Simulation summary

[DFT-r2SCAN] near-interfacial H_i defect in an a-Al2O3/a-SiO2 stack, on the a-Al2O3 side, 3.0 Å from interface 1, bonds: 1 O at charge +1, 2 Al at charge -1 (remark: one site in one model; a metastable level in HSE06; includes a wider rearrangement of the stack; the H stays a proton, with its electrons on the stack's own atoms; the same calculation in HSE06 missed its lab check): 0/-1 trap level above the valence band edge of amorphous Al2O3 = 1.75 eV